{"compound": "Ir", "space_group": "Fm-3m", "system": "interstitial Ar, most stable site, Ar next to 4 Ir", "method": "r2SCAN meta-GGA", "shortest argon-iridium distance [Å]": 2.11, "Ar offset from the nearest ideal Ir position [Å]": 1.67}